Calculated properties

CaNi5 (P6/mmm), neutral calcium vacancy defect, 36-atom cell by HSE06 hybrid DFT => mean density of states in a window of roughly ±0.4 eV centred on E_F 0.268 states/eV per atom, spin polarisation near the Fermi level -24.28 %, net spin magnetic moment per cell 21.39 Bohr magnetons, maximum atom-resolved spin moment 0.910 Bohr magnetons
HgZn2S2Se (P3m1) by DFT (PBEsol) => directionally averaged hole effective mass (harmonic mean) 0.188 mₑ, modulus of rigidity (Hill average) 24.43 GPa, E_VRH 65.28 GPa, C11 101.7 GPa, C12 47.31 GPa
Sc4IrBi2 (I4/mcm) by MACE-MPA-0 (machine-learned potential) => bulk modulus B 46 GPa
Mg4Ag3Ge (R-3m), neutral silver vacancy defect (14-fold site), 32-atom cell by OFR2 => mean density of states in a window of roughly ±0.4 eV centred on E_F 0.283 states/eV per atom
YPdBC(100) slab (P4/nmm), 5.6 Å film by DFT (PBEsol) => workfunction 3.94 eV
In7PAs4Sb2 (R3m), neutral In-on-As antisite (site 4 of 4), 42-atom cell, from the pure elements by DFT-LDA (remark: doubtful: it includes the strain energy of another functional's geometry) => defect formation energy 1.76 eV
NbCr2Se6, neutral selenium vacancy defect (next to 2 Cr and 1 Nb) in a sheet, 27-atom cell by HSE06 hybrid DFT (remark: doubtful) => net spin magnetic moment per cell 17 Bohr magnetons
Y2SSeH2 (P-3m1) by optB88-vdW (remark: doubtful: it includes the strain energy of another functional's geometry) => E_f -1.66 eV per atom
CdZn5SeTe5 (P3m1) by r2SCAN meta-GGA => lattice parameter a 4.317 Å, unit-cell parameter c 21.30 Å
Ti3GaN2 (P6_3/mmc), neutral boron in an interstitial position, 48-atom cell, from the pure elements by r2SCAN+rVV10 => defect formation energy 1.25 eV
Fe2CoAl4 (I4/mmm), neutral cobalt antisite on the aluminum site, 28-atom cell by DFT (PBEsol) => spin polarisation near the Fermi level -20.05 %, net spin magnetic moment per cell 3.606 Bohr magnetons, maximum atom-resolved spin moment 1.740 Bohr magnetons
Ta2CS2 (tantalum carbosulfide) (C2/m) by HSE06+D3(BJ) => volume per atom 15.0 A^3/atom
Y2Au2Pb(100) slab (P4_2/mnm), 11.9 Å film by HSE06 hybrid DFT => workfunction 3.50 eV
U4Re7Si6 (Im-3m), gallium-for-silicon substitution, 1 in 12 by r2SCAN meta-GGA => lattice parameter a 8.224 Å, doped-site bond distance d_avg, averaged over the 5 nearest neighbours 2.639 Å, ΔV_atom/V_atom 0.323 %
Co2AlSi (Fm-3m), neutral Si-on-Co antisite, 32-atom cell, from the pure elements by PET-OMat-S (machine-learned potential) => defect formation energy 2.81 eV
In3GaP2As2 (R3m) by DFT (PBEsol) (remark: doubtful: it relaxed to a cell whose proportions differ from the given one's by over 8%) => calculated highest occupied to lowest unoccupied eigenvalue gap 0.000 eV